compound  symmetry  functional  remark  result
cubic Fe-Au compound Fe₇Au  #229  r2SCAN  -  D_calc 9.63 g cm⁻³; formation energy ΔEcp relative to the most competing phases 76 meV per atom; cohesive energy 4.43 eV/atom; N(EF) 0.64 per eV per atom
(112̄0) hexagonal In₄Se₃S surface  #186  r2SCAN  on (11−20), C next to In, H to Se  activation barrier Ea for CH₄(ads) dissociation calculated with the r2SCAN functional 1.54 eV; Ea(CH₄(g) dissociative adsorption, r2SCAN) 1.372 eV; r2SCAN energy of CH₄ fragments coadsorbed on neighboring sites 0.30 eV; r2SCAN saddle-point energy for CH₄ dissociation 1.37 eV